DFT results

NH4Se2Cl3 in P-1, species: HCl, start: crystal | r²SCAN+D4 | theoretical weight loss on complete HCl release 38.7 %